Computed values

1. Hf2N (dihafnium nitride) (space group P-3m1): GGA-PBEsol bulk modulus K 184 GPa
2. RhPd3Ca6O12 (space group P-1): r²SCAN bulk modulus K 115 GPa
3. Be6RhNi (space group Fm-3m): r²SCAN bulk modulus K 165 GPa
4. Ge5P6Se5 (space group Pm): r²SCAN+rVV10 bulk modulus K 28 GPa
5. ZnGeS3 (space group Cm): r²SCAN+D4 bulk modulus K 38 GPa
6. Cu3AgO2 (space group Ibam): r²SCAN+U bulk modulus K 106 GPa
7. InScTeSe (space group R3m): r²SCAN bulk modulus K 38 GPa
8. Ir2ScO6 (space group P-31m): r²SCAN bulk modulus K 186 GPa
9. YOBr (yttrium oxybromide) (space group P4/nmm): r²SCAN bulk modulus K 31 GPa
10. ZnTc4Nb3Si (space group I4mm): GGA-PBEsol bulk modulus K 238 GPa
11. CdSiTe3 (space group P-31m): r²SCAN+D4 bulk modulus K 23 GPa
12. Hg-1234 (HgCu4Ca3Ba2O10): r²SCAN+U bulk modulus K 102 GPa